Calculated properties

At the DFT-r2SCAN level, CaCu₂Ga₄Y (No. 38) shows a d_NN(Ga–Ga) of 2.54 Å, a shortest Cu–Ga bond length of 2.57 Å, a shortest Ca–Cu bond length of 2.91 Å and a shortest Y–Cu bond length of 2.93 Å. According to DFT-r2SCAN, NbSbV₂ (No. 131) has a DOS at E_F with SOC of 0.34 per eV per atom. At the DFT-r2SCAN level, AlNa₄S₈Sc₃ (No. 166) shows an energy above the convex hull of 31 meV per atom, an atomization energy per atom of 4.56 eV per atom and a ρ of 2.70 g cm⁻³. According to GW (G0W0@HSE06), rock-salt LaN (Fm-3m) has a theoretical min. direct gap of 0.88 eV, a VBM quasiparticle weight Z of 0.74, a quasiparticle weight at the conduction band minimum of 0.80, a theoretical band gap with SOC of 0.80 eV and a theoretical smallest same-k valence-to-conduction gap with SOC of 0.80 eV.